First-principles data

## alpha-beryllium oxide, Mo$_\text{Be}$
r²SCAN with HSE06 band edges results
remark: less sure for a partly filled d or f shell; an unsure finite-size correction; the carriers may be the host's own; a charge may not be stable; the host's gap may be too narrow
(4+/3+) thermodynamic transition level above the valence band edge: 0.67 eV
(4+/3+) thermodynamic transition level below the conduction band edge: 8.89 eV

## wurtzite GaN (P63mc), interstitial Mo, in its lowest form at each charge
hybrid DFT (HSE06) results
remark: not checked against measurements
(3+/2+) thermodynamic transition level above the valence band edge: 1.54 eV
pressure coefficient of the (+3/+2) transition level relative to the valence band maximum: -7 meV/GPa
pressure derivative of the (+3/+2) level depth below the conduction-band minimum: 46 meV/GPa

## baddeleyite (zirconium dioxide), F$_\text{i}$, spin magnetic moments of 2 and 1 μB in charge states +1 and 0, respectively, metastable in charge state 0
DFT (r2SCAN) results
remark: the same atoms are lower as another defect; the host itself traps this carrier about as well; this method missed its lab check
(+/0) thermodynamic transition level above the valence band edge: 0.03 eV
(+/0) thermodynamic transition level below the conduction band edge: 4.12 eV

## single P atom adsorbed on a suspended 2H-WSe$_{2}$ monolayer
hybrid DFT (HSE06) results
remark: the same atoms are lower as another defect; such values missed their lab check
(+/0) thermodynamic transition level above the valence band edge: 0.22 eV
(+/0) thermodynamic transition level below the conduction band edge: 1.86 eV
ε(+1/0) − E$_{vac}$: -5.25 eV
(0/-) thermodynamic transition level above the valence band edge: 1.76 eV
(0/-) thermodynamic transition level below the conduction band edge: 0.31 eV
ε(0/-1) − E$_{vac}$: -3.71 eV

## alpha-quartz silica (P3$_{2}$21), P$_\text{Si}$-O$_\text{i}$, most stable geometry for each charge state
DFT (r2SCAN) results
remark: not checked against measurements
(0/-) thermodynamic transition level above the valence band edge: 2.47 eV
pressure coefficient of the (0/-1) transition level relative to the valence band maximum: 79 meV/GPa
pressure derivative of the (0/-1) level depth below the conduction-band minimum: 14 meV/GPa

## cubic aluminum arsenide, H$_\text{i}$
r²SCAN with HSE06 band edges results
(+/-) thermodynamic transition level above the valence band edge: 1.03 eV
(+/-) thermodynamic transition level below the conduction band edge: 1.06 eV

## adsorbed C atom (C_ad) on free-standing monolayer 1T-SnS$_{2}$
rev-vdW-DF2 results
remark: depends on the cell's size; the same atoms are lower as another defect; such values missed their lab check
(-/2-) thermodynamic transition level above the valence band edge: 2.24 eV
(-/2-) thermodynamic transition level below the conduction band edge: -0.75 eV
ε(-1/-2) − E$_{vac}$: -4.71 eV

## monoclinic hafnia (P2$_{1}$/c), K$_\text{Hf}$
DD-RSH-CAM results
(+/0) thermodynamic transition level above the valence band edge: 1.18 eV
(+/0) thermodynamic transition level below the conduction band edge: 5.61 eV
(0/-) thermodynamic transition level above the valence band edge: 2.06 eV
(0/-) thermodynamic transition level below the conduction band edge: 4.72 eV
(-/3-) thermodynamic transition level above the valence band edge: 2.38 eV
(-/3-) thermodynamic transition level below the conduction band edge: 4.40 eV

## ScAl7N8 (Cm), interstitial Ni, an ordered alloy
r²SCAN with HSE06 band edges results
remark: a lower state may be missing; less sure for a partly filled d or f shell; a charge may not be stable; the host's gap may be too narrow
(0/-) thermodynamic transition level above the valence band edge: 5.04 eV
(0/-) thermodynamic transition level below the conduction band edge: 0.31 eV
(-/2-) thermodynamic transition level above the valence band edge: 5.10 eV
(-/2-) thermodynamic transition level below the conduction band edge: 0.25 eV

## 3C-silicon carbide, Fe$_\text{Si}$, most stable geometry for each charge state
DD-r²SCAN results
remark: the spin is unsure; not checked against measurements
(+/0) thermodynamic transition level above the valence band edge: 0.64 eV
pressure coefficient of the (+1/0) transition level relative to the valence band maximum: 19 meV/GPa
pressure derivative of the (+1/0) level depth below the conduction-band minimum: -21 meV/GPa

## hexagonal lanthana, Zn$_\text{La}$, total magnetization (μB): 1 for q = -2, 0 for q = -3
DD-r²SCAN results
remark: one charge is never the lowest (negative U)
(2-/3-) thermodynamic transition level above the valence band edge: 4.94 eV
(2-/3-) thermodynamic transition level below the conduction band edge: 1.09 eV

## an extra Sr atom in organosilicate glass (SiCOH) with one methyl group to each Si, mean over cells' lowest sites
DD-PBE0 on r²SCAN geometries results
remark: not checked against measurements; the glass is a bond-switching model
(2+/0) thermodynamic transition level above the valence band edge: 5.87 eV

## monoclinic YAl$_{3}$N$_{4}$ (Cm), Ti$_\text{Y}$, atomically ordered alloy
hybrid DFT (HSE06) results
remark: less sure for a partly filled d or f shell; the host's gap may be too narrow; this method missed its lab check
(+/0) thermodynamic transition level above the valence band edge: 3.35 eV
(+/0) thermodynamic transition level below the conduction band edge: 0.39 eV

## cubic BAs (F-43m), Sb on B's site
r²SCAN with HSE06 band edges results
remark: an unsure finite-size correction
(2+/+) thermodynamic transition level above the valence band edge: 0.94 eV
(2+/+) thermodynamic transition level below the conduction band edge: 0.88 eV

## β-gallium(III) oxide, Zn$_\text{Ga}$, most stable geometry for each charge state
DD-r²SCAN results
remark: its two charges lie on unlike sites or axes; not checked against measurements
(0/-) thermodynamic transition level above the valence band edge: 1.74 eV
pressure coefficient of the (0/-1) transition level relative to the valence band maximum: 2 meV/GPa
pressure derivative of the (0/-1) level depth below the conduction-band minimum: 43 meV/GPa
measured: Ga2O3 (β, C2/m): defect level above the valence band 0.79 eV (film, for Zn, deep acceptor, Zn on Ga site, Mg-Zn co-doped, optical absorption)

## vacancy of W in free-standing monolayer WS2 (2H) under 2% biaxial compression
r²SCAN+rVV10 results
remark: such values missed their lab check
(+/0) thermodynamic transition level above the valence band edge: -0.14 eV
(+/0) thermodynamic transition level below the conduction band edge: 2.25 eV
ε(+1/0) − E$_{vac}$: -6.01 eV
(0/-) thermodynamic transition level above the valence band edge: 1.17 eV
(0/-) thermodynamic transition level below the conduction band edge: 0.93 eV
ε(0/-1) − E$_{vac}$: -4.69 eV